According to r²SCAN+rVV10, the hexagonal MoSe2(0001)/orthorhombic SrBi2Ta2O9(110) interface has a work of separation of 0.33 J/m², a shortest distance across of 2.86 Å and an interface dipole of -0.13 eV.

At the r²SCAN+rVV10 with HSE06 band edges level, defect chalcopyrite ZnIn2Se4(100)/orthorhombic Sr3As4(110) shows a valence offset (film less substrate) of -0.95 eV and a conduction offset (film less substrate) of -0.27 eV.

At the DFT-r2SCAN level, Sr3Pt on amorphous Al2O3 (remark: a learned potential made the glass; this method failed a lab check: effective work function on HfO₂) shows an effective work function of 3.150 eV.

According to r²SCAN+rVV10, the orthorhombic Pd2B(010)/anti-Ruddlesden–Popper Ca4Bi2O(001) interface (remark: this method failed a lab check: work of separation) has a work of separation of 1.72 J/m².

According to r²SCAN with HSE06 band edges, Mo3Si on top of Si(001) (remark: this method failed its lab check) has an electron barrier of 0.55 eV and a hole barrier of 0.57 eV.

At the r²SCAN+rVV10 level, the hexagonal MoTe2(0001)/SiC(111)B (F-43m) interface shows a work of separation of 0.69 J/m², a shortest distance across of 2.64 Å and an interface dipole of -0.67 eV.

According to DFT-r2SCAN, amorphous Al2O3 with a CaLu overlayer (remark: a learned potential made the glass) has a work function of the parted electrode of 2.833 eV and a unrelaxed work of separation of 3.058 J/m².

According to r²SCAN with hybrid band edges, an amorphous Lu0.9Hf0.1O1.55/GaN gate stack (remark: a learned potential made the glass; this method failed a lab check: barrier for electrons) has an electron barrier of 1.531 eV.